compound, system, functional, remark, "molecular adsorption energy, E(surface + molecule) − E(surface) − E(molecule) [eV]"
amorphous SiO2 with 4.1 OH per nm², "HfCl4 adsorbed on a full inhibitor layer of benzotriazole (bound by benzotriazole + OH* → C6H4N3* + H2O; 2.1 per nm²), 1.45 nm² cell", r2SCAN+rVV10, not checked against measurements; one patch of a glass that a learned potential made; the slab has a lower form, -1.13
bare Mo(110), "MoO2Br2 adsorbed, 1.12 nm² cell", optB88-vdW//r2SCAN+rVV10, not checked against measurements; the adsorbed molecule has a nearly broken bond, -5.04
bare Ru(0001), "bis(ethylbenzene)molybdenum adsorbed, 1.01 nm² cell", rev-vdW-DF2//r2SCAN+rVV10, this method missed its lab check on desorption; a structure isn't fully relaxed; crowded by its periodic images; the adsorbed molecule has a nearly broken bond, -2.77
bare W(110), "tetrakis(dimethylamido)hafnium adsorbed on a full inhibitor layer of p-toluidine (bound by toluidine → C7H8N* + ½ H2; 2.0 per nm²), less one molecule per cell,, 1.48 nm² cell", r2SCAN+rVV10, not checked against measurements, -1.16
a-Al2O3 (7.2 OH/nm²), "HfCl4 adsorbed, lateral cell area: 1.11 nm²", ωB97M-V//r2SCAN+rVV10, not checked against measurements; includes a surface proton's move; one patch of a glass that a learned potential made; the slab has a lower form, -2.84
Cu(111) (clean surface), "tricarbonyl(trimethylenemethane)ruthenium adsorbed on a full inhibitor layer of 1-octanethiol (bound by OctSH → C8H17S* + ½ H2; 6.1 per nm²), lateral cell area: 1.48 nm²", r2SCAN+rVV10, not checked against measurements, -0.31
"amorphous Si3N4, surface groups: 4.3 NH2/nm² + 4.3 NH/nm²", "bis(cyclopentadienyl)ruthenium adsorbed on a full inhibitor layer of acetic acid (bound by AcOH + NH2* → C2H3O2* + NH3; 4.3 per nm²), lateral cell area: 1.16 nm²", r2SCAN+rVV10, not checked against measurements; one patch of a glass that a learned potential made; the slab has a lower form, -0.76
a-HfO2 (6.7 OH/nm²), "(cyclopentadienyl)tris(dimethylamido)hafnium adsorbed on a full inhibitor layer of trimethoxy(propyl)silane (bound by Si(nPr)(OMe)3 + H* → SiC5H13O2* + CH4O; 2.5 per nm²), lateral cell area: 1.19 nm²", ωB97M-V//r2SCAN+rVV10, not checked against measurements; one patch of a glass that a learned potential made, -0.82